Simulation summary

Compound	Space group	Theory	Result
Sc3Pd2Ga3Si	P-62m	DFT-PBEsol	arithmetic mean of the Voigt and Reuss shear moduli 56.03 GPa; Hill-averaged Young's modulus 144.1 GPa; elastic modulus C11 203.3 GPa; elastic modulus C12 74.52 GPa; elastic modulus C13 78.27 GPa; elastic modulus C33 149.4 GPa
tetragonal ordered YSb0.5As0.5	P4/mmm	DFT (LDA)	arithmetic mean of the Voigt and Reuss shear moduli 47.50 GPa; Hill-averaged Young's modulus 118.2 GPa; highest Γ-point phonon frequency of the simulation cell 213.3 cm-1; excess enthalpy over a mechanical mixture of Fm-3m YSb and Fm-3m YAs 58.05 meV/atom; Voigt-Reuss-Hill Poisson ratio ν_VRH 0.244; longitudinal wave velocity of the polycrystalline aggregate 4.809 km/s